Computed values

Within transition-state theory on rev-vdW-DF2//r²SCAN+rVV10 (no better than guessing on published processes), the initial uptake of dichlorobis(cyclopentadienyl)hafnium with no inhibitor on dimerized Si(100) (2×1) with one Si-H bond on every dimer atom vs. a-SiO2 with [OH] = 4.1 nm⁻² (precursor at 10 Pa) (remark: this method missed its lab check on sticking probabilities; first steps on ideal surfaces, not a film's selectivity; one patch of a glass that a learned potential made; the limits are for a further step that takes 1 s or no time; the reference surface relaxed to a lower form; the slab has a lower form; this approach missed its lab check on selectivity; uptake on SiO2 may be too low) is found to have a log10(uptake rate on H-terminated Si / uptake rate on SiO2) at 150 °C (lower bound) of -19.9, a log10(uptake rate on H-terminated Si / uptake rate on SiO2) at 250 °C (lower bound) of -15.8, a log10(uptake rate on H-terminated Si / uptake rate on SiO2) at 350 °C (lower bound) of -13.0, an upper-bound log10 relative uptake rate on H-passivated Si with respect to SiO2 at 150 °C of -11.2, an upper-bound log10 relative uptake rate on H-passivated Si with respect to SiO2 at 250 °C of -8.7 and an upper-bound log10 relative uptake rate on H-passivated Si with respect to SiO2 at 350 °C of -7.0.